1. WAs (10-10) in #186, 10.5 Å film: PBE N(E) within ~0.4 eV of EF 0.502 states/eV per atom
2. NaLaScNbO6 in #12, substitutional Ca on the La site (CaLa), 1 in 4: PET-OMat-S (machine-learned potential) (remark: doubtful: the cells may differ in a second way, such as a distortion that only some of them made, so their differences needn't come from the stated change) ΔE_sub 2.90 eV
3. ordered In0.5Ga0.5As (11-20) in #156, 4.1 Å film: HSE06 E_vac − E_VBM 5.85 eV
4. WMo2S4Se2 in #8: HSE06@PBE theoretical direct gap Eg,dir 1.972 eV
5. zinc-blende CdSe (110), 8.7 Å film: PBE+D4 EA 4.35 eV; vs measured: CdSe (wurtzite, P63mc): electron affinity 4.95 eV (300 K)
6. SnZnSe2 in #160, freestanding sheet, 2 layers: PBE+D3 theoretical direct gap Eg,dir 0.822 eV
7. CoCuAl (110) in #216, 9.8 Å film: PBE (remark: doubtful: the cells may differ in a second way, such as a distortion that only some of them made, so their differences needn't come from the stated change) E_surf 0.39 J m-2
8. Nb2TiVSe8 in #12: vdW-DF-C09 theoretical bandgap energy 0.00 eV
9. SrMgC2O6 in Pmc21: SevenNet-l3i5 (machine-learned potential) bulk modulus B 62 GPa
10. ZrTi2VC2N2 in #10: PBE cell volume per atom 10.3 Å3/atom
11. Bi2OS2 in P4/nmm, sheet, 2 layers: r2SCAN+rVV10 EA 4.23 eV
12. HfZrSnSe6, neutral Hf vacancy in a sheet, 36-atom cell: PBEsol thickness excluding van der Waals radii 3.263 Å, mean outward relaxation of the nearest neighbours around the defect 0.052 Å, largest displacement of a host atom 0.167 Å
13. HfO2 (100) in #137, 8.9 Å film: vdW-DF-cx (remark: doubtful: it includes the strain energy of another functional's geometry) E_surf 1.90 J m-2
14. Ga2Se3 (0001) in #178, 9.6 Å film: HSE06@PBE theoretical direct gap Eg,dir 2.098 eV; vs measured: bulk Ga2Se3 (α, sphalerite, F-43m): smallest direct gap 2.1 eV
15. Hf2NP in #166: PET-OMat-S (machine-learned potential) cell volume per atom 14.7 Å3/atom
16. ordered Ge0.5Si0.5O2 in #20, substitutional Fe on the Si site (FeSi), 1 in 4: HSE06 (remark: doubtful) theoretical largest eigenvalue gap in the neighborhood of the Fermi level 2.475 eV